Simulation summary

Q: What does r2SCAN+rVV10 give for the etch step (*Si)SiH3 + H(g) → *Si• + SiH4(g) (H• breaking the last Si-Si back bond; once the site has reacted with 2 H2) on hydrogen-terminated silicon (110) with one Si-H bond per top-layer atom (1.25 nm² surface cell) (remark: its k-points omit Γ, so the gap may be too wide)?
A: The theoretical gap of the thin slab with its surface states (before the step) is 2.11 eV.

Q: What does HSE06-D3(BJ)//r2SCAN+rVV10 give for the etch step (*NH)2(*O)SiF + H2O(g) → (*NH)2SiF(OH) + *OH (H2O breaking the Si-O back bond; NH in place of two of the site's O neighbours) on α-cristobalite SiO2(101) with 4.9 single silanols per nm² (1.63 nm² cell)?
A: The theoretical gap of the thin slab with its surface states (before the step) is 6.77 eV, the highest occupied level of the slab (before the step, relative to vacuum) is -8.09 eV, the lowest unoccupied level of the slab (before the step, relative to vacuum) is -1.32 eV, the theoretical gap of the thin slab with its surface states (at the transition state) is 6.18 eV and the theoretical gap of the thin slab with its surface states (with the products adsorbed) is 6.52 eV.

Q: What does HSE06-D3(BJ)//r2SCAN+rVV10 give for the etch step (*N)SiF3 + HCl(g) → *NH + SiClF3(g) (HCl breaking the last Si-N back bond; once the site has reacted with 2 HF) on amorphous Si3N4 terminated with 4.3 F atoms and 4.3 NH groups per nm² (surface Si with pre-reaction bonds to F of 1.57, 1.57 and 1.58 Å and to N of 1.68 Å, of which the 1.68 Å one breaks, lateral cell area 1.16 nm²) (remark: its edge-sharing tetrahedra may be unusually reactive; one patch of a glass that a learned potential made; one site of one small amorphous model; the reference surface relaxed to a lower form; the surface is metastable, as it has a lower form)?
A: The theoretical gap of the thin slab with its surface states (after the step, with any gaseous product gone) is 5.07 eV, the highest occupied level of the slab (after the step, with any gaseous product gone, relative to vacuum) is -6.40 eV and the lowest unoccupied level of the slab (after the step, with any gaseous product gone, relative to vacuum) is -1.34 eV.

Q: What does r2SCAN+rVV10 give for the etch step (*Ge)(*GeH)(*Si)Si(OH) + HBr(g) → (*Ge)(*GeH)SiBr(OH) + *SiH (HBr breaking the Si-Si back bond) on Si0.5Ge0.5(100) surface with OH on the Si atom and H on the Ge atom of every dimer, on alternating sides of the dimer row (central Si, starting bonds to O/Si/Ge/Ge = 1.66/2.36/2.40/2.47 Å, dissociation of the 2.36 Å bond, 1.22 nm² per cell) (remark: its k-points omit Γ, so the gap may be too wide; one random arrangement of the alloy; other bonds change too)?
A: The theoretical gap of the thin slab with its surface states (with the products adsorbed) is 1.68 eV.

Task: estimate the HSE06-D3(BJ)//r2SCAN+rVV10 result for the etch step (*Ge)(*GeH)2GeH + H2O(g) → (*GeH)2GeH(OH) + *GeH (H2O breaking the Ge-Ge back bond) on Ge(110), with one H on each top Ge atom (1.36 nm² cell) (remark: its k-points omit Γ, so the gap may be too wide; the saddle covers only a later part of the step).
Answer: theoretical gap of the thin slab with its surface states (at the transition state) 2.23 eV